DFT results

Zr4Sn (Imma), Y substituting for Zr (11-fold site), 12.5% Y by LDA → density of states within about 0.4 eV of the Fermi level 1.167 states/eV per atom
La8P3NS3 (R-3m), Te_P center, on 1 of 6 sublattice sites by r²SCAN+SOC → density of states within about 0.4 eV of the Fermi level 0.608 states/eV per atom
Ni9Pt2Fe (P4/mmm) by r2SCAN → density of states within about 0.4 eV of the Fermi level 0.915 states/eV per atom, spin polarisation near the Fermi level -66.24 %, largest spin moment on one atom 3.194 μB
BaSi6 (Cmcm), neutral B_i center, calculated in a cell of 28 atoms by r²SCAN+SOC → density of states within about 0.4 eV of the Fermi level 0.304 states/eV per atom
Ti2NbSr3O9 (P-3m1), Cl_O center (next to 2 Ti), on 1 of 27 sublattice sites by OFR2 → density of states within about 0.4 eV of the Fermi level 0.219 states/eV per atom
Ir4Sc2Mg2B (I4/mmm), Sn_Mg center, on 1 of 8 sublattice sites by HSE12 → density of states within about 0.4 eV of the Fermi level 0.184 states/eV per atom
Cu4LaAsP2 (P4/nmm) by r²SCAN+SOC → density of states within about 0.4 eV of the Fermi level 0.169 states/eV per atom
Al4Ni5Zr (P4/mmm), neutral V_Ni center (site 3 of 3), calculated in a cell of 40 atoms by TM → density of states within about 0.4 eV of the Fermi level 0.577 states/eV per atom